First-principles data

At the r²SCAN level, substitutional calcium on the indium site in In2Ge2O7 [Fd-3m] (site fraction 1/8) shows an energy of substitution of -1.71 eV.

At the PET-OMat-S (machine-learned potential) level, V4MoMn5 [P4/mmm] shows a G_VRH of 106.7 GPa, a Hill-averaged Young's modulus of 275.7 GPa, an elastic stiffness c11 of 401.3 GPa, an elastic stiffness c12 of 108.0 GPa, an elastic stiffness c13 of 141.8 GPa and an elastic stiffness c33 of 402.4 GPa.

At the r²SCAN level, CaGa4 [Fmmm] shows a volume per atom of 19.9 Å³ per atom.

At the OFR2 level, YCu4P2 (001) [P42/mnm] (d_slab = 7.5 Å) (remark: doubtful: it includes the strain energy of another functional's geometry) shows a surface energy γ of 1.29 J/m².